First-principles data

crystal & space group & system & theory & density of electronic states g(E) within roughly 0.4 eV on either side of the Fermi level [states/eV per atom] \\
\hline
NbYBe$_2$Si$_2$ & P-3m1, no. 164 & neutral B$_{\mathrm{i}}$ center, +2% biaxial epitaxial strain on (0001) (ordered-phase indexing), 24-atom simulation cell & r2SCAN & 0.247 \\